compound & symmetry & method & volume [Å^3/atom] \\
\hline
ordered Zr$_{0.75}$Ti$_{0.25}$O$_2$ & P1, #1 & r2SCAN+rVV10 & 11.4 \\
PrSeBr & P2$_1$/c, #14 & r2SCAN+rVV10 & 31.2 \\